DFT results

La$_2$ZrScBiSb (space group Imm2)
functional: PET-OMat-S (machine-learned potential)
V/N: 29.2 A^3/atom